Task: estimate the rev-vdW-DF2//r²SCAN+rVV10 result for the reaction HfCl4 → HfCl3* + Cl* at a full inhibitor layer of pinacolborane (bound by HBpin + H* → BC6H12O2* + H2; 3.3 per nm²) on a-HfO2 with an OH site density of 6.7 sites/nm² (lateral cell area: 1.19 nm²) (remark: not checked against measurements; one patch of a glass that a learned potential made; the top may be a constrained point on the way into the layer).
Answer: apparent activation energy relative to the separated reactants 3.03 eV and transition-state energy difference between the inhibited and uninhibited surfaces (inhibited − uninhibited, each at its best site) 4.79 eV

Task: estimate the r²SCAN+rVV10 result for the reaction Mo(MeCp)(CO)2(NO) → O* + C8H7MoNO2* (Mo(MeCp)(CO)2(NO) = dicarbonyl(methylcyclopentadienyl)(nitrosyl)molybdenum) at a full inhibitor layer of aniline (bound by aniline → C6H6N* + ½ H2; 2.7 per nm²), less one molecule per cell, on bare W(110) (1.48 nm² cell) (remark: not checked against measurements).
Answer: ΔE_r for forming the adsorbed products from the non-interacting reactants -7.63 eV

Q: What does r²SCAN+rVV10 give for the reaction [C6H5N]H* + Al(iBu)3 → [C6H5N]Al(iBu)2* + isobutane (Al(iBu)3 = triisobutylaluminium) at a full inhibitor layer of aniline (bound by aniline → C6H6N* + ½ H2; 5.4 per nm²) on clean (111) facet of Cu (lateral cell area: 1.48 nm²) (remark: not checked against measurements; a lower path may exist; from a constrained structure, not a true saddle)?
A: The apparent activation energy relative to the separated reactants is 5.44 eV and the reaction barrier from the adsorbed state is 6.12 eV.

Q: What does r²SCAN+rVV10 give for the reaction O-[C3H9Si]* + AlH3(NMe3) → O-AlH2(NMe3)* + [C3H9Si]H (AlH3(NMe3) = trihydrido(trimethylamine)aluminium) at a full inhibitor layer of (dimethylamino)trimethylsilane (bound by SiMe3(NMe2) + H* → SiC3H9* + C2H7N; 2.8 per nm²), less one molecule per cell, on amorphous SiO2 with 4.1 OH per nm² (1.45 nm² cell) (remark: not checked against measurements; from a constrained structure, not a true saddle; one patch of a glass that a learned potential made; the slab has a lower form)?
A: The apparent activation energy relative to the separated reactants is 0.35 eV and the reaction barrier from the adsorbed state is 0.97 eV.

Q: What does transition-state theory on optB88-vdW//r²SCAN+rVV10 give for the reaction Hf(NMe2)4 → C8H23HfN4* + H* (by C-H scission; Hf(NMe2)4 = tetrakis(dimethylamido)hafnium) at a full inhibitor layer of p-toluidine (bound by toluidine → C7H8N* + ½ H2; 1.9 per nm²) on clean (0001) facet of Ru (cell footprint 1.57 nm², gas pressure set to 10 Pa) (remark: not checked against measurements; an unconfirmed saddle; with estimated vibrations)?
A: The log10 of the rate constant from the adsorbed state in s⁻¹ at 250 °C is -5.0.

Task: estimate the transition-state theory on rev-vdW-DF2//r²SCAN+rVV10 result for the reaction [C6H5N]H* + NiCp2 → [C6H5N]Ni(C5H5)* + CpH (NiCp2 = bis(cyclopentadienyl)nickel) at a full inhibitor layer of aniline (bound by aniline → C6H6N* + ½ H2; 4.5 per nm²), less one molecule per cell, on clean (100) surface of TiN (cell footprint 1.78 nm², gas pressure set to 10 Pa) (remark: not checked against measurements; a spectator ligand has slipped on or left its metal; with estimated vibrations).
Answer: base-10 logarithm of the per-site net rate in s⁻¹ at 150 °C, assuming no competing reactions -29.3, base-10 logarithm of the per-site net rate in s⁻¹ at 250 °C, assuming no competing reactions -23.7 and base-10 logarithm of the per-site net rate in s⁻¹ at 350 °C, assuming no competing reactions -19.8

Q: What does optB88-vdW//r²SCAN+rVV10 give for tetrakis(dimethylamido)hafnium adsorbed on a full inhibitor layer of 1,2-ethanedithiol (bound by ethanedithiol + NH2* → C2H5S2* + NH3; 3.4 per nm²) on a-Si3N4 with 4.3 NH2/nm² and 4.3 NH/nm² (lateral cell area: 1.16 nm²) (remark: not checked against measurements; one patch of a glass that a learned potential made; the reference layer relaxed to a lower form; the slab has a lower form)?
A: The adsorption energy for molecular (undissociated) adsorption, negative if favourable is -1.01 eV.